DFT results

crystal & case & theory & remark & result \\
\hline
a-SiO2 with a surface OH coverage of 4.1 per nm² & (1-ethyl-1,4-cyclohexadiene)(ethylbenzene)ruthenium adsorbed on a full inhibitor layer of acetic acid (bound by AcOH + OH* → C2H3O2* + H2O; 3.4 per nm²), less one molecule per cell,, A = 1.45 nm² per cell & transition-state theory on HSE06-D3(BJ)//r²SCAN+rVV10 & not checked against measurements; crowded by its periodic images; one patch of a glass that a learned potential made; the slab has a lower form; with estimated vibrations & Arrhenius activation energy of molecular desorption (250 °C) 0.78 eV; log10 of the rate constant of molecular desorption in s⁻¹ (150 °C) 9.7; log10 of the rate constant of molecular desorption in s⁻¹ (250 °C) 11.5; log10 of the rate constant of molecular desorption in s⁻¹ (350 °C) 12.7 \\
amorphous Si3N4 with 4.3 NH2 and 4.3 NH per nm² & tricarbonyl(trimethylenemethane)ruthenium adsorbed on a full inhibitor layer of acetylacetone (enol) (bound by Hacac + NH2* → C5H7O2* + NH3; 3.4 per nm²), less one molecule per cell,, 1.16 nm² cell & transition-state theory on HSE06-D3(BJ)//r²SCAN+rVV10 & not checked against measurements; one patch of a glass that a learned potential made; the slab has a lower form; with estimated vibrations & Arrhenius activation energy of molecular desorption (250 °C) 0.47 eV; log10 of the rate constant of molecular desorption in s⁻¹ (150 °C) 11.9; log10 of the rate constant of molecular desorption in s⁻¹ (250 °C) 13.0 \\
bare Ru(0001) & (benzene)(1,3-cyclohexadiene)ruthenium adsorbed on a full inhibitor layer of butanethiol (bound by BuSH → C4H9S* + ½ H2; 5.7 per nm²), less one molecule per cell,, 1.57 nm² cell & transition-state theory on optB88-vdW//r²SCAN+rVV10 & not checked against measurements; with estimated vibrations & Arrhenius activation energy of molecular desorption (250 °C) 0.73 eV; log10 of the rate constant of molecular desorption in s⁻¹ (150 °C) 9.2; log10 of the rate constant of molecular desorption in s⁻¹ (250 °C) 10.9; log10 of the rate constant of molecular desorption in s⁻¹ (350 °C) 12.0 \\